Calculated properties

* Bi2Sb2Te3 (R-3m), neutral antimony vacancy defect, 28-atom cell, from the pure elements: hybrid DFT (HSE06) (remark: doubtful: it includes the strain energy of another functional's geometry) defect formation energy 1.1 eV
* PbHgS2 (P3m1): HSE12s computed band gap 1.4 eV